DFT results

Formula  Space group  Case  Theory  Magnetic moment [μB per atom]
Ni5Cu  P-6m2  -  PBEsol+SOC  0.47
Ni5Al3  P3m1  spins ferromagnetic  LDA  0.14